First-principles data

Crystal & Symmetry & Case & Method & Remark & Energy of substitution [eV] \\
\hline
WSSe & P6̄m2 & P incorporated on the Se sublattice, 1/8 substitution & DFT (LDA) & doubtful: it includes the strain energy of another functional's geometry & 1.2 \\
Sn₂Ni₂CuAu₃ & Amm2 & Co incorporated on the Cu sublattice, 1/4 substitution & DFT-PBEsol & - & 0.6 \\
ZrTaN2 & P-6m2 & Ti substituting for Zr, 1 in 9 & DFT-PBE & doubtful: it includes the strain energy of another functional's geometry & 0.0 \\
PdBa₂O₃ & Immm & P incorporated on the O sublattice (next to 1 Pd), 1/15 substitution & MS2 & doubtful: it includes the strain energy of another functional's geometry & 5.3 \\
MnSe & C2/m & Cl substituting for Se, under +2% of biaxial strain in the (11-20) plane, 1 in 18 & DFT-r2SCAN & doubtful: it includes the strain energy of another functional's geometry & 0.7 \\
TiTaAl6 & P4/mmm & Sn substituting for Al (next to 8 Al, 2 Ta and 2 Ti), 1 in 24 & DFT-r2SCAN & - & 0.8 \\
Sn₂CdO₃ & C2/m & N incorporated on the O sublattice (next to 1 Cd and 3 Sn), 1/18 substitution & r2SCAN+D3(BJ) & - & 3.6 \\
ZrSe2 & - & Sc substituting for Zr in a sheet, 1 in 12 & MACE-MPA-0 (machine-learned potential) & - & 0.1 \\
delta-hafnium nitride & - & O incorporated on the N sublattice, 1/16 substitution & WC & doubtful: it includes the strain energy of another functional's geometry & -0.6 \\
NbMoS2Se2 & P-6m2 & P substituting for S, 1 in 8 & r2SCAN+D3(BJ) & - & 2.2 \\
Ni₂CoFeB₄ & Pm & Mn incorporated on the Fe sublattice, 1/4 substitution & MACE-MPA-0 (machine-learned potential) & - & -0.1 \\
InAlP2 & P3m1 & Pb substituting for Al, 1 in 9 & DFT (LDA) & doubtful: it includes the strain energy of another functional's geometry & 2.2 \\
rocksalt sodium fluoride & - & S incorporated on the F sublattice, 1/16 substitution & DFT-PBE & doubtful: it includes the strain energy of another functional's geometry & 6.3 \\
ZnMgSe₂ & P3m1 & P incorporated on the Se sublattice (next to 1 Mg and 3 Zn), doped at 1 in 18, biaxially strained by -0.8% in the (0001) plane & DFT-PBEsol & - & 2.3 \\
GeSiO₄ & Cmmm & In incorporated on the Ge sublattice, in-plane biaxial strain of +1.6%, (001)-oriented ({001} in the tetragonal setting), 1 of 4 sites doped & DFT-PBE & doubtful & 3.0 \\
Bi2Te3 & - & Sb substituting for Te (6-fold site) in a sheet, 1 in 21 & optB86b-vdW & doubtful: it includes the strain energy of another functional's geometry & 1.3 \\
B20 cobalt monogermanide & P2₁3 & Zn incorporated on the Ge sublattice, 1/16 substitution & AM05 & doubtful: it includes the strain energy of another functional's geometry & 0.5 \\
KO (potassium peroxide) & P6̄2m & N incorporated on the O sublattice (site 1 of 2), 1/18 substitution & DFT-PBE & - & 3.2 \\
MoTiN₂ & P3m1 & vanadium incorporated on the Mo sublattice (site 2 of 2), 1/8 substitution & DFT-PBEsol & - & -1.1 \\
V₂MnK₂O₇ & P4̄2₁m & Zr incorporated on the vanadium sublattice, 1/4 substitution & DFT (LDA) & doubtful: it includes the strain energy of another functional's geometry & -0.7 \\
MgGaInO₄ & R3m & Sb incorporated on the Mg sublattice, 1/4 substitution & optB88-vdW & doubtful: it includes the strain energy of another functional's geometry & 6.0 \\
HgCdS₂ & R3m & P incorporated on the S sublattice (next to 3 Cd and 1 Hg), 1/14 substitution & DFT (LDA) & doubtful: it includes the strain energy of another functional's geometry & 2.1 \\
Bi8TeSe3 & P3m1 & Sb substituting for Bi (site 6 of 8), 1 in 32 & PBE+D3(BJ) & - & 0.0 \\
MoWSe₄ & P1̄ & Sb incorporated on the Mo sublattice, 1/4 substitution & PBE+D3(BJ) & - & 4.7 \\
plattnerite (lead dioxide) & - & F incorporated on the O sublattice, 1/16 substitution & SevenNet-l3i5+D3(BJ) (machine-learned potential) & - & -2.1 \\
AlGa₂N₃ & P3m1 & S incorporated on the N sublattice (next to 3 Al and 1 Ga), 1/12 substitution & DFT-PBE & - & 2.5 \\
WTe2 & - & Mo substituting for W in a sheet, 1 in 12 & PET-OMat-S (machine-learned potential) & - & -0.6 \\
GaInSc₂N₄ & P2₁/m & Ti incorporated on the Ga sublattice, 1/4 substitution & DFT-PBEsol & - & -3.1 \\
P-AlTi₃C & - & Hf incorporated on the Ti sublattice, 1/24 substitution & DFT-PBEsol & - & 0.4 \\
Ga2SeS & R3m & Cl substituting for S (site 1 of 2), 1 in 8 & PBEsol+D3 & doubtful: it includes the strain energy of another functional's geometry & 0.9 \\
InGaN2 & I-42d & Pb substituting for Ga, 1 in 8 & PET-OMat-S (machine-learned potential) & - & 3.1 \\
BiSbSe₃ & - & Mg incorporated on the Bi sublattice in a sheet, 1/4 substitution & DFT-PBE & doubtful: it includes the strain energy of another functional's geometry & -1.0 \\